Relaxed structures from a DFT study of interstitial H near the interface of ZrO2/SiO2 on Si(001)

They can include metastable forms and reference structures, such as a clean host or a free molecule. Learned potentials proposed many of the starting structures, and made any amorphous part.

A periodic cell (H5O130Si122Zr33, charge -1), relaxed in r2SCAN:
290
Lattice="10.8885 0 0 0 10.8885 0 1.0815 -0.3679 38.1182" pbc="T T T"
O 2.895 2.722 0.193
Si 4.066 3.858 0.289
Si 2.063 7.045 0.342
O 8.393 8.165 0.27
Si 9.546 9.312 0.342
Si 1.638 1.715 0.443
Si 4.162 9.397 0.434
Si 7.296 6.989 0.512
Si 7.561 1.81 0.586
Si 9.247 3.572 0.64
Si 2.883 0.049 1.645
Si 0.316 8.14 1.567
Si 5.72 2.794 1.664
Si 3.066 5.466 1.722
Si 5.691 8.191 1.748
Si 8.526 0.042 1.763
Si 8.377 5.39 1.823
Si 0.154 2.75 1.892
Si 4.324 1.386 2.997
Si 9.847 6.799 3.026
Si 1.588 9.526 3.028
Si 1.609 4.161 3.09
Si 4.386 6.805 3.132
Si 7.076 9.573 3.07
Si 9.826 1.304 3.241
Si 6.976 4.112 3.174
Si 5.671 0.027 4.409
Si 2.974 2.741 4.397
Si 2.965 8.186 4.412
Si 8.45 8.167 4.391
Si 8.388 2.716 4.474
Si 0.263 5.487 4.47
Si 5.685 5.47 4.548
Si 0.301 10.829 4.521
Si 1.647 1.373 5.811
Si 7.02 1.364 5.81
Si 4.293 4.084 5.825
Si 9.773 4.097 5.807
Si 1.614 6.845 5.81
Si 7.096 6.838 5.825
Si 4.327 9.544 5.792
Si 9.775 9.496 5.824
Si 8.399 -0.005 7.143
Si 2.985 0.017 7.187
Si 0.25 2.725 7.16
Si 5.671 2.729 7.166
Si 2.949 5.468 7.164
Si 8.425 5.451 7.192
Si 0.243 8.155 7.192
Si 5.7 8.189 7.165
Si 9.749 1.359 8.508
Si 1.594 4.113 8.521
Si 7.03 4.082 8.528
Si 4.328 6.808 8.523
Si 1.601 9.528 8.53
Si 7.061 9.546 8.535
Si 4.344 1.38 8.553
Si 9.775 6.807 8.568
Si 5.721 0.022 9.899
Si 11.084 -0.025 9.865
Si 8.374 2.703 9.884
Si 2.981 2.78 9.871
Si 5.676 5.441 9.896
Si 11.124 5.436 9.916
Si 2.978 8.176 9.888
Si 8.396 8.173 9.912
Si 1.585 1.379 11.112
Si 9.706 4.08 11.232
Si 4.377 9.536 11.229
Si 7.049 1.356 11.321
Si 4.341 4.101 11.31
Si 1.607 6.815 11.25
Si 7.014 6.812 11.26
Si 9.73 9.533 11.304
Si 2.989 0.082 12.44
Si 11.078 2.651 12.474
Si 2.982 5.507 12.642
Si 8.358 5.453 12.617
Si 11.129 8.163 12.616
Si 8.347 -0.044 12.733
Si 5.697 2.722 12.698
Si 5.697 8.178 12.663
Si 1.544 4.036 13.755
Si 1.685 9.601 13.779
Si 4.295 1.308 13.977
Si 9.794 1.321 13.97
Si 9.748 6.808 13.975
Si 7.027 4.115 14.075
Si 4.267 6.917 14.08
Si 7.013 9.477 14.191
Si 2.631 2.508 15.112
Si 10.951 5.175 15.122
Si 0.565 0.171 15.196
Si 8.735 2.958 15.244
Si 3.287 8.766 15.263
Si 5.106 10.393 15.285
Si 5.852 5.761 15.353
Si 8.246 7.841 15.496
O 1.578 1.373 15.643
O 9.858 4.072 15.721
O 7.066 6.757 15.804
H 0.855 5.804 16.2
O 3.043 3.32 16.455
O 8.176 2.183 16.57
O 11.197 10.227 16.588
H 5.387 -0.066 16.685
O 5.087 5.417 16.749
O 2.487 8.635 16.72
O 8.912 8.113 16.975
Si 1.28 9.349 17.572
O 6.46 3.572 17.899
Si 2.564 3.382 18.004
O 10.009 5.92 18.005
Si 7.838 2.732 18.061
O 1.044 3.988 18.107
Si 5.29 4.659 18.158
Si 9.771 7.511 18.23
O 11.219 8.236 18.257
O 9.204 3.488 18.541
O 2.631 1.903 18.622
O 3.806 4.211 18.67
Si 10.48 4.512 18.685
O 1.962 10.26 18.714
O 7.405 1.54 19.034
O 5.913 5.59 19.322
Si 2.035 0.75 19.573
O 8.973 7.756 19.641
O 11.414 1.233 19.941
O 6.585 10.116 20.026
O 10.711 4.777 20.249
Si 7.481 0.567 20.316
O 9.074 0.255 20.474
Si 6.346 5.219 20.846
O 2.911 0.564 20.908
Si 10.338 1.02 21.109
O 7.793 4.562 21.093
Si 9.162 8.02 21.242
Zr 5.916 8.842 21.382
O 5.255 4.173 21.471
O 6.329 6.688 21.544
O 10.361 8.966 21.565
O 7.035 1.219 21.714
O 3.213 5.758 21.71
O 9.98 2.418 21.909
Zr 9.687 4.474 21.869
O 4.061 8.238 21.871
O 9.287 6.616 22.096
O 7.828 8.62 22.057
O 2.837 3.138 22.192
Si 3.863 4.371 22.239
O 1.482 7.657 22.228
O 10.97 0.276 22.404
Si 2.965 7.183 22.426
O 5.261 10.342 22.648
Zr 3.144 1.025 22.838
O 11.262 4.815 23.191
Zr 11.515 9.215 23.185
Zr 7.551 6.663 23.383
O 2.517 9.949 23.357
Zr 6.539 0.871 23.63
O 4.861 1.989 23.691
O 1.565 1.802 23.791
O 3.817 4.609 23.889
O 6.43 5.039 23.886
Zr 10.384 1.531 24.048
O 8.82 4.881 23.979
O 8.368 2.01 24.073
O 3.305 7.218 24.092
O 5.84 7.659 24.072
Zr 1.82 3.823 24.213
Zr 4.372 9.225 24.239
Zr 10.379 6.012 24.829
O 11.414 7.825 24.757
O 10.585 10.602 24.834
O 8.691 7.471 24.85
O 6.201 10.154 24.962
Zr 7.475 3.636 25.127
Zr 4.991 5.955 25.053
O 3.682 0.314 25.162
O 10.942 3.094 25.319
O 1.342 5.463 25.547
O 6.551 1.681 25.651
Zr 4.501 2.211 25.868
O 2.671 3.019 25.952
O 5.55 4.027 26.006
Zr 2.088 7.308 26.12
O 3.675 8.749 26.135
O 6.665 6.266 26.397
O 3.713 6.016 26.594
O 8.538 9.776 26.619
O 9.725 5.987 26.698
Zr 6.735 -0.233 26.88
Zr 8.242 7.601 26.872
Zr 10.456 10.415 26.927
O 1.428 0.787 26.977
O 7.963 3.75 27.027
O 1.233 9.124 26.986
Zr 2.976 10.449 27.047
O 9.878 1.473 27.146
Zr 0.878 2.733 27.239
O 4.678 0.844 27.465
O 6.416 8.8 27.655
Zr 6.45 4.894 27.995
O 9.931 7.961 28.102
O 1.83 6.844 28.156
O 7.233 1.122 28.324
O 2.245 3.686 28.402
O 10.355 3.942 28.354
O 4.866 3.6 28.507
Zr 8.854 2.482 28.581
Zr 3.303 5.435 28.594
O 7.952 6.216 28.665
Zr 9.9 5.894 28.895
O 5.162 6.335 28.967
O 2.757 9.639 28.996
O 10.561 10.341 29.018
Zr 11.683 8.52 29.128
Zr 5.546 1.838 29.37
O 11.7 1.867 29.5
Zr 5.785 8.288 29.546
O 7.237 3.476 29.551
O 5.384 10.466 29.806
O 3.657 1.471 30.028
O 11.003 6.973 30.253
Zr 2.265 2.943 30.359
O 2.696 5.08 30.434
O 9.18 1.866 30.467
O 7.472 8.366 30.456
Zr 3.577 10.288 30.7
Zr 10.849 0.497 30.776
O 9.399 4.686 30.956
O 4.421 8.412 31.027
O 0.921 9.412 31.027
O 5.753 2.518 31.408
Zr 7.788 3.305 31.596
O 1.895 0.873 31.82
O 0.904 3.701 31.779
Si 7.741 8.501 32.046
O 3.425 3.44 32.223
Si 10.46 4.538 32.158
H 4.123 6.036 32.195
O 6.907 4.93 32.344
O 9.198 7.991 32.382
Zr 11.193 7.991 32.393
O 9.849 0.128 32.491
Zr 2.339 5.259 32.547
O 2.267 7.294 32.492
O 7.421 10.02 32.502
Si 4.736 2.645 32.69
O 7.767 1.768 32.848
O 11.094 5.88 32.775
O 6.605 7.571 32.786
O 3.242 9.81 32.815
Si 8.371 0.303 33.121
O 4.208 1.157 33.074
Si 2.745 0.417 33.169
Zr 4.155 7.72 33.167
O 9.745 3.654 33.347
Si 6.61 6.035 33.485
O 5.384 3.322 34.023
O 5.195 6.219 34.178
O 11.268 8.852 34.196
O 1.977 0.688 34.54
O 2.443 5.319 34.532
O 7.788 5.832 34.555
O 8.282 0.141 34.75
Si 10.073 3.461 34.97
O 3.308 7.791 34.997
O 11.563 2.807 35.27
O 8.83 2.597 35.529
Si 1.998 1.88 35.64
O 3.501 2.516 35.564
Si 5.115 2.827 35.553
O 9.967 4.929 35.639
Si 2.492 6.534 35.602
O 9.435 7.566 35.572
Si 10.905 8.266 35.639
O 6.24 1.637 35.734
Si 8.823 6.091 35.734
Si 7.848 1.316 35.767
O 11.904 7.066 36.035
O 5.438 3.827 36.815
O 10.932 9.336 36.896
O 2.968 5.904 37.044
O 1.906 1.218 37.128
O 8.035 5.993 37.163
O 8.194 0.808 37.262
H 10.863 3.605 37.445
H 5.894 9.618 37.352
O 4.159 7.899 38.085

A periodic cell (H5O130Si122Zr33, charge +1), relaxed in r2SCAN:
290
Lattice="10.8885 0 0 0 10.8885 0 1.0815 -0.3679 38.1182" pbc="T T T"
O 2.868 2.74 0.135
O 8.329 8.115 0.19
Si 4.048 3.864 0.303
Si 9.461 9.283 0.289
Si 1.612 1.742 0.445
Si 2.022 7.068 0.399
Si 4.116 9.399 0.437
Si 7.209 6.983 0.526
Si 7.52 1.808 0.593
Si 9.193 3.585 0.625
Si 2.842 0.061 1.637
Si 0.252 8.163 1.558
Si 8.489 0.03 1.741
Si 5.685 2.792 1.673
Si 3.042 5.475 1.735
Si 8.322 5.394 1.815
Si 5.642 8.208 1.766
Si 0.116 2.775 1.873
Si 4.283 1.39 3
Si 9.796 6.806 3.016
Si 1.541 9.542 3.02
Si 1.572 4.172 3.09
Si 7.042 9.585 3.074
Si 9.797 1.305 3.215
Si 6.939 4.115 3.179
Si 4.353 6.814 3.15
Si 5.639 0.04 4.41
Si 2.939 2.751 4.398
Si 2.922 8.199 4.408
Si 8.415 8.177 4.391
Si 0.268 -0.041 4.516
Si 8.36 2.716 4.462
Si 0.226 5.503 4.462
Si 5.656 5.477 4.556
Si 1.617 1.384 5.811
Si 6.992 1.375 5.807
Si 4.261 4.092 5.826
Si 9.743 4.103 5.797
Si 7.068 6.847 5.828
Si 1.578 6.857 5.807
Si 9.745 9.509 5.819
Si 4.293 9.553 5.788
Si 8.371 0.008 7.139
Si 2.96 0.029 7.185
Si 0.223 2.739 7.156
Si 5.646 2.741 7.164
Si 2.919 5.482 7.16
Si 8.402 5.46 7.188
Si 0.214 8.17 7.189
Si 5.671 8.201 7.162
Si 9.725 1.372 8.503
Si 1.57 4.126 8.518
Si 7.007 4.094 8.525
Si 4.303 6.82 8.519
Si 1.578 9.54 8.526
Si 7.036 9.557 8.53
Si 4.323 1.389 8.55
Si 9.752 6.818 8.564
Si 5.702 0.034 9.897
Si 11.063 -0.01 9.859
Si 8.355 2.717 9.88
Si 2.962 2.794 9.864
Si 5.656 5.456 9.89
Si 11.106 5.453 9.912
Si 2.958 8.19 9.885
Si 8.375 8.188 9.906
Si 1.569 1.391 11.104
Si 9.691 4.095 11.226
Si 1.591 6.83 11.248
Si 4.361 9.545 11.227
Si 7.034 1.369 11.317
Si 4.324 4.114 11.303
Si 6.997 6.827 11.253
Si 9.712 9.547 11.298
Si 2.974 0.096 12.432
Si 11.066 2.666 12.466
Si 2.97 5.521 12.636
Si 8.347 5.473 12.608
Si 11.115 8.183 12.611
Si 8.335 -0.028 12.73
Si 5.684 2.737 12.69
Si 5.686 8.19 12.663
Si 1.534 4.049 13.746
Si 1.675 9.617 13.777
Si 4.286 1.319 13.966
Si 9.79 1.336 13.964
Si 9.738 6.827 13.97
Si 7.021 4.13 14.062
Si 4.26 6.923 14.079
Si 7.004 9.493 14.19
Si 2.628 2.522 15.099
Si 10.945 5.193 15.11
Si 0.564 0.194 15.196
Si 8.736 2.983 15.226
Si 5.857 5.773 15.346
Si 3.281 8.774 15.251
Si 5.095 10.406 15.279
Si 8.24 7.858 15.495
O 1.574 1.397 15.657
O 9.853 4.095 15.729
O 7.062 6.774 15.81
H 0.847 5.821 16.193
O 3.064 3.341 16.439
O 8.176 2.214 16.56
O 11.197 10.249 16.594
H 5.367 -0.051 16.681
O 2.484 8.637 16.715
O 5.12 5.41 16.759
O 8.904 8.118 16.99
Si 1.282 9.357 17.556
Si 2.591 3.396 17.982
O 6.477 3.564 17.974
O 10.023 5.931 18.024
Si 7.866 2.738 18.055
O 1.068 3.993 18.108
Si 5.307 4.662 18.165
Si 9.78 7.523 18.226
O 11.22 8.258 18.271
O 2.667 1.912 18.6
O 9.228 3.492 18.558
O 3.821 4.22 18.678
Si 10.505 4.516 18.666
O 1.974 10.258 18.713
O 7.483 1.519 19.022
O 5.919 5.599 19.345
Si 2.062 0.759 19.532
O 9 7.753 19.667
O 11.45 1.26 19.928
O 6.646 10.111 20.03
O 10.74 4.771 20.246
Si 7.537 0.568 20.305
O 9.122 0.243 20.524
Si 6.364 5.204 20.849
O 2.939 0.574 20.882
Si 10.399 1.022 21.104
O 7.82 4.573 21.131
Si 9.189 8.009 21.259
Zr 5.962 8.816 21.336
O 5.293 4.146 21.495
O 6.334 6.662 21.582
O 10.366 8.971 21.626
O 7.068 1.233 21.699
Zr 9.727 4.475 21.845
O 3.26 5.75 21.751
O 10.031 2.408 21.936
O 4.121 8.233 22.004
O 9.33 6.61 22.132
O 7.838 8.59 22.071
O 2.851 3.141 22.207
Si 3.902 4.352 22.256
O 1.526 7.654 22.253
O 11.081 0.29 22.391
Si 3.001 7.163 22.473
O 5.341 10.305 22.632
Zr 3.15 1.018 22.792
O 11.298 4.813 23.209
Zr 0.674 9.22 23.19
Zr 7.57 6.624 23.383
O 2.569 9.957 23.371
Zr 6.581 0.859 23.591
O 4.884 1.952 23.674
O 1.621 1.807 23.834
O 3.866 4.566 23.92
O 6.461 5 23.941
Zr 10.433 1.543 24.016
O 8.854 4.869 24.008
O 8.412 1.999 24.085
O 3.321 7.175 24.145
O 5.875 7.604 24.148
Zr 1.855 3.826 24.222
Zr 4.428 9.189 24.21
Zr 10.417 6.02 24.812
O 11.45 7.835 24.782
O 10.628 10.611 24.83
O 8.71 7.453 24.863
O 6.24 10.139 24.957
Zr 7.527 3.618 25.141
Zr 5.021 5.925 25.096
O 3.721 0.303 25.198
O 10.979 3.087 25.333
O 6.586 1.671 25.641
O 1.368 5.464 25.568
Zr 4.533 2.2 25.816
O 2.708 3.03 26.003
O 5.592 4.007 26.081
Zr 2.124 7.306 26.127
O 3.715 8.74 26.14
O 6.689 6.27 26.463
O 3.743 6.009 26.65
O 8.589 9.768 26.62
O 9.765 5.993 26.705
Zr 6.794 -0.22 26.842
Zr 8.286 7.587 26.867
Zr 10.51 10.413 26.891
O 1.472 0.786 27.014
O 1.283 9.129 27.008
Zr 3.04 10.458 27.023
O 9.926 1.461 27.149
O 7.997 3.739 27.059
Zr 0.929 2.737 27.221
O 4.723 0.881 27.484
O 6.466 8.838 27.7
Zr 6.499 4.9 28.031
O 9.971 7.964 28.12
O 1.85 6.846 28.202
O 7.27 1.113 28.339
O 10.397 3.919 28.336
O 2.238 3.754 28.469
Zr 8.897 2.474 28.553
O 4.895 3.66 28.634
Zr 3.346 5.459 28.629
O 8.024 6.182 28.696
Zr 9.96 5.873 28.873
O 5.188 6.389 29
O 2.818 9.631 29.018
O 10.611 10.345 29.038
Zr 11.712 8.528 29.116
Zr 5.605 1.861 29.364
Zr 5.744 8.325 29.526
O 0.872 1.87 29.561
O 7.306 3.455 29.577
O 5.385 10.465 29.878
O 3.703 1.485 30.042
O 11.011 6.993 30.287
Zr 2.33 2.95 30.358
O 9.246 1.853 30.475
O 2.846 5.167 30.558
O 7.327 8.192 30.588
Zr 3.559 10.35 30.698
Zr 10.872 0.473 30.774
O 9.58 4.648 30.933
O 4.376 8.412 31.109
O 0.979 9.358 31.063
O 5.865 2.463 31.434
H 2.781 7.361 31.409
Zr 7.943 3.245 31.585
O 1.957 0.845 31.818
O 1.078 3.67 31.905
Si 7.631 8.427 32.148
O 3.547 3.367 32.22
Si 10.604 4.521 32.167
O 7.06 4.96 32.241
O 2.473 7.245 32.326
Zr 11.045 7.924 32.322
O 9.82 -0.033 32.446
O 9.081 7.852 32.441
O 7.36 9.964 32.537
Si 4.861 2.573 32.708
Zr 2.569 5.107 32.68
O 7.843 1.708 32.834
O 11.272 5.861 32.777
O 3.23 9.826 32.934
O 6.458 7.599 33.016
Si 8.374 0.223 33.131
O 4.266 1.111 33.103
Si 2.753 0.471 33.207
O 4.721 5.942 33.187
Zr 4.233 8.036 33.247
O 9.778 3.634 33.284
Si 6.374 5.905 33.315
O 5.447 3.32 34.035
O 11.195 8.697 34.135
O 1.924 0.772 34.522
O 2.388 5.229 34.617
O 7.197 5.812 34.708
O 8.249 0.054 34.751
Si 9.992 3.446 34.944
O 3.354 7.613 34.949
O 11.52 2.887 35.267
O 8.795 2.504 35.438
O 9.238 7.468 35.428
O 3.485 2.555 35.502
O 9.645 4.917 35.508
Si 5.117 2.8 35.575
Si 10.724 8.15 35.583
O 6.2 1.569 35.703
Si 1.961 1.954 35.651
Si 8.485 6.054 35.695
Si 2.395 6.462 35.663
Si 7.814 1.243 35.766
O 11.791 6.992 35.959
O 5.449 3.813 36.805
O 10.786 9.247 36.797
O 1.88 1.263 37.108
O 2.885 5.91 37.094
O 7.85 6.005 37.181
O 8.161 0.789 37.26
H 5.848 9.603 37.342
H 10.755 3.63 37.408
O 4.117 7.899 38.048

A periodic cell (H5O130Si122Zr33, charge -1), relaxed in r2SCAN:
290
Lattice="10.8885 0 0 0 10.8885 0 1.0815 -0.3679 38.1182" pbc="T T T"
O 2.871 2.738 0.148
O 8.33 8.114 0.203
Si 4.05 3.864 0.31
Si 9.464 9.281 0.295
Si 2.025 7.068 0.402
Si 1.616 1.739 0.454
Si 7.21 6.981 0.537
Si 4.123 9.398 0.459
Si 7.521 1.806 0.606
Si 9.194 3.579 0.645
Si 2.843 0.06 1.65
Si 0.255 8.16 1.564
Si 8.493 0.027 1.749
Si 5.686 2.792 1.683
Si 3.043 5.473 1.741
Si 8.32 5.391 1.827
Si 5.647 8.203 1.784
Si 0.12 2.767 1.885
Si 4.285 1.39 3.011
Si 9.799 6.803 3.025
Si 1.541 9.539 3.03
Si 1.576 4.167 3.1
Si 7.048 9.581 3.087
Si 9.798 1.298 3.228
Si 6.936 4.113 3.192
Si 4.352 6.81 3.163
Si 5.641 0.037 4.415
Si 2.94 2.748 4.404
Si 2.92 8.196 4.411
Si 8.42 8.171 4.398
Si 8.359 2.712 4.46
Si 0.226 5.498 4.466
Si 0.27 10.84 4.523
Si 5.654 5.475 4.564
Si 1.62 1.378 5.817
Si 6.996 1.371 5.812
Si 4.262 4.086 5.834
Si 9.742 4.095 5.799
Si 7.07 6.843 5.834
Si 1.58 6.852 5.811
Si 4.294 9.548 5.791
Si 9.749 9.501 5.827
Si 8.373 0.001 7.135
Si 2.962 0.022 7.183
Si 0.223 2.733 7.152
Si 5.649 2.733 7.162
Si 2.92 5.476 7.158
Si 8.403 5.453 7.185
Si 0.217 8.161 7.189
Si 5.671 8.196 7.159
Si 4.325 1.383 8.55
Si 9.726 1.366 8.499
Si 1.57 4.119 8.516
Si 7.01 4.086 8.523
Si 4.303 6.814 8.516
Si 1.581 9.532 8.526
Si 7.037 9.55 8.528
Si 9.753 6.81 8.563
Si 11.065 -0.018 9.849
Si 5.703 0.026 9.891
Si 8.357 2.709 9.872
Si 2.963 2.787 9.855
Si 5.657 5.449 9.882
Si 11.105 5.443 9.907
Si 2.961 8.182 9.878
Si 8.375 8.179 9.897
Si 1.571 1.382 11.096
Si 9.692 4.083 11.222
Si 1.594 6.821 11.241
Si 6.998 6.817 11.246
Si 4.364 9.535 11.224
Si 7.037 1.361 11.31
Si 4.326 4.106 11.295
Si 9.714 9.539 11.289
Si 2.974 0.085 12.422
Si 11.07 2.654 12.456
Si 2.973 5.514 12.628
Si 8.345 5.459 12.597
Si 11.117 8.174 12.6
Si 8.338 -0.039 12.719
Si 5.685 2.73 12.679
Si 5.688 8.18 12.655
Si 1.538 4.038 13.736
Si 1.675 9.607 13.772
Si 4.285 1.311 13.954
Si 9.793 1.323 13.955
Si 9.74 6.814 13.955
Si 7.019 4.12 14.057
Si 4.261 6.918 14.075
Si 7.011 9.48 14.18
Si 2.632 2.514 15.093
Si 10.945 5.18 15.095
Si 0.565 0.181 15.194
Si 8.735 2.967 15.216
Si 3.284 8.773 15.248
Si 5.854 5.764 15.344
Si 5.1 10.399 15.263
Si 8.249 7.843 15.486
O 1.575 1.389 15.64
O 9.852 4.082 15.708
O 7.066 6.764 15.799
H 0.849 5.808 16.176
O 3.065 3.319 16.44
O 8.183 2.193 16.549
O 11.209 10.249 16.6
H 5.375 -0.054 16.663
O 2.496 8.648 16.717
O 5.117 5.414 16.759
O 8.921 8.096 16.974
Si 1.293 9.361 17.571
O 6.486 3.564 17.928
Si 7.866 2.724 18.044
Si 2.595 3.369 17.988
O 10.045 5.912 18.01
O 1.073 3.971 18.107
Si 5.313 4.651 18.161
Si 9.793 7.502 18.22
O 11.23 8.246 18.258
O 9.232 3.477 18.536
O 2.679 1.889 18.606
O 3.828 4.202 18.668
Si 10.51 4.498 18.673
O 1.98 10.252 18.733
O 7.455 1.515 19.008
O 5.926 5.573 19.346
Si 2.088 0.749 19.576
O 9.002 7.724 19.648
O 0.587 1.258 19.955
O 6.661 10.083 19.993
O 10.735 4.755 20.246
Si 7.548 0.539 20.281
O 9.144 0.237 20.441
O 2.962 0.572 20.916
Si 6.372 5.185 20.858
Si 10.389 1.012 21.099
O 7.826 4.546 21.115
Si 9.198 7.989 21.244
Zr 5.965 8.806 21.33
O 5.298 4.134 21.503
O 6.347 6.646 21.577
O 10.394 8.939 21.572
O 7.116 1.19 21.685
O 3.272 5.725 21.781
O 10.017 2.4 21.919
Zr 9.728 4.461 21.865
O 4.116 8.213 21.962
O 9.329 6.595 22.12
O 7.856 8.582 22.051
O 2.861 3.129 22.231
O 1.527 7.628 22.248
Si 3.919 4.332 22.292
O 11.006 0.26 22.401
Si 3.007 7.153 22.474
O 5.389 10.264 22.61
Zr 3.183 1.024 22.864
O 11.295 4.803 23.208
Zr 0.671 9.204 23.175
O 2.554 9.937 23.348
Zr 7.571 6.628 23.39
Zr 6.615 0.838 23.591
O 4.97 1.967 23.619
O 1.578 1.795 23.824
O 6.453 5.007 23.948
Zr 10.417 1.53 24.028
O 3.883 4.54 23.956
O 8.846 4.868 24.005
O 8.407 2.007 24.076
O 3.326 7.177 24.142
O 5.878 7.606 24.129
Zr 1.855 3.804 24.24
Zr 4.419 9.202 24.21
Zr 10.419 6.011 24.814
O 11.444 7.832 24.768
O 10.624 10.6 24.839
O 8.713 7.46 24.856
O 6.228 10.133 24.964
O 3.721 0.327 25.106
Zr 7.494 3.607 25.14
Zr 5.023 5.943 25.111
O 10.955 3.099 25.336
O 6.585 1.672 25.644
O 1.368 5.476 25.565
Zr 4.497 2.213 25.763
O 2.661 3.051 26.039
O 5.586 4.045 26.123
Zr 2.115 7.324 26.131
O 3.718 8.749 26.137
O 6.679 6.305 26.464
O 8.568 9.787 26.616
O 3.733 6.036 26.66
O 9.77 6.012 26.708
Zr 6.736 -0.207 26.849
Zr 8.275 7.618 26.863
Zr 10.488 10.414 26.893
O 1.444 0.801 27.026
O 1.268 9.141 26.999
Zr 3.046 10.503 26.985
O 9.908 1.472 27.144
O 7.995 3.758 27.05
Zr 0.91 2.751 27.223
O 4.753 0.866 27.476
O 6.484 8.827 27.714
Zr 6.483 4.91 28.026
O 9.963 7.997 28.112
O 1.818 6.851 28.2
O 7.279 1.117 28.346
O 10.377 3.935 28.346
Zr 8.875 2.486 28.535
O 2.203 3.791 28.487
Zr 3.35 5.475 28.634
O 4.848 3.735 28.705
O 8.022 6.197 28.691
Zr 9.955 5.895 28.854
O 5.184 6.42 29.004
O 2.802 9.635 29.002
O 10.601 10.363 29.049
Zr 11.713 8.546 29.105
Zr 5.58 1.869 29.308
Zr 5.746 8.342 29.525
O 0.865 1.891 29.574
O 7.286 3.47 29.564
O 5.37 10.467 29.873
O 3.685 1.489 30.02
O 10.987 7.023 30.294
Zr 2.333 2.972 30.35
O 9.231 1.869 30.474
O 2.828 5.206 30.574
O 7.33 8.212 30.6
Zr 3.537 10.356 30.675
Zr 10.864 0.496 30.768
O 9.568 4.652 30.954
O 4.366 8.421 31.116
O 0.986 9.377 31.064
O 5.862 2.467 31.427
H 2.763 7.38 31.408
Zr 7.926 3.249 31.561
O 1.955 0.865 31.821
O 1.078 3.683 31.911
O 3.553 3.387 32.216
Si 10.6 4.528 32.177
Si 7.631 8.446 32.156
O 7.064 4.97 32.252
O 2.459 7.264 32.327
Zr 11.045 7.937 32.306
O 9.82 -0.013 32.455
O 9.08 7.877 32.461
O 7.357 9.983 32.552
Si 4.864 2.587 32.699
Zr 2.565 5.125 32.668
O 7.844 1.732 32.849
O 11.265 5.874 32.78
O 3.225 9.844 32.937
O 6.462 7.613 33.025
Si 8.374 0.245 33.134
O 4.263 1.135 33.121
Si 2.754 0.487 33.202
O 4.725 5.953 33.193
Zr 4.229 8.05 33.236
O 9.796 3.642 33.311
Si 6.376 5.92 33.317
O 5.445 3.33 34.038
O 11.196 8.701 34.139
O 1.927 0.788 34.524
O 2.387 5.242 34.619
O 7.198 5.824 34.717
O 8.257 0.071 34.759
Si 10.001 3.458 34.96
O 3.353 7.631 34.959
O 11.525 2.897 35.299
O 9.239 7.476 35.445
O 8.806 2.515 35.466
O 3.489 2.564 35.522
O 9.646 4.926 35.534
Si 5.12 2.811 35.573
Si 10.73 8.154 35.583
O 6.207 1.583 35.712
Si 1.967 1.959 35.659
Si 8.484 6.063 35.703
Si 2.4 6.476 35.658
Si 7.821 1.255 35.774
O 11.795 7 35.974
O 5.45 3.816 36.814
O 10.786 9.249 36.807
O 1.889 1.258 37.115
O 2.889 5.92 37.095
O 7.845 6.013 37.191
O 8.157 0.792 37.271
H 10.759 3.63 37.432
H 5.859 9.605 37.367
O 4.126 7.9 38.065
